Relaxed structures from a DFT study of gaseous TeMe(OtBu); name: (tert-butoxo)(methyl)tellurium

They can include metastable forms and fragments. An ion may have rearranged or come apart. Learned potentials proposed many of the starting structures.

The neutral form of TeMe(OtBu) (5 C, 12 H, 1 O and 1 Te atoms, singlet), relaxed in ωB97X-D3(BJ):
19
pbc="F F F"
Te -0.894 -0.282 -2.233
C -2.733 -0.718 -1.283
H -2.667 -1.723 -0.847
H -2.973 0.023 -0.511
H -3.512 -0.713 -2.06
C 1.691 1.034 -0.454
C 0.756 0.028 0.218
C -0.386 0.741 0.944
C 1.534 -0.863 1.188
O 0.236 -0.898 -0.762
H 2.153 1.698 0.294
H 1.138 1.663 -1.17
H 2.491 0.505 -0.994
H -0.957 1.376 0.247
H -1.069 0.006 1.397
H 0.009 1.389 1.743
H 1.993 -0.261 1.987
H 0.861 -1.604 1.645
H 2.328 -1.403 0.651

The cation of TeMe(OtBu) (5 C, 12 H, 1 O and 1 Te atoms, charge +1, doublet), relaxed in ωB97X-D3(BJ):
19
pbc="F F F"
Te -1.542 0.423 -1.484
C -2.707 -1.277 -1.787
H -2.047 -2.08 -2.143
H -3.169 -1.55 -0.828
H -3.474 -1.039 -2.537
C 1.579 0.873 -0.595
C 0.666 0.251 0.455
C 0.037 1.294 1.371
C 1.359 -0.858 1.234
O -0.443 -0.463 -0.247
H 2.452 1.329 -0.105
H 1.074 1.679 -1.155
H 1.943 0.111 -1.302
H -0.482 2.081 0.796
H -0.676 0.826 2.065
H 0.82 1.79 1.964
H 2.195 -0.434 1.808
H 0.66 -1.334 1.937
H 1.756 -1.624 0.553

The anion of TeMe(OtBu) (5 C, 12 H, 1 O and 1 Te atoms, charge -1, doublet), relaxed in ωB97X-D3(BJ):
19
pbc="F F F"
Te -1.198 0.141 -2.527
C -2.709 -0.809 -1.357
H -2.326 -1.794 -1.06
H -2.914 -0.218 -0.454
H -3.631 -0.917 -1.948
C 1.715 0.977 -0.454
C 0.718 0.009 0.222
C -0.342 0.836 0.984
C 1.491 -0.858 1.241
O 0.131 -0.848 -0.699
H 2.241 1.618 0.279
H 1.178 1.622 -1.168
H 2.462 0.394 -1.018
H -0.915 1.447 0.267
H -1.045 0.154 1.491
H 0.109 1.505 1.741
H 1.987 -0.249 2.02
H 0.794 -1.559 1.729
H 2.255 -1.451 0.712
